TaRuO4 [#65]
functional: SevenNet-0 (machine-learned potential)
formation energy per atom: -1.97 eV per atom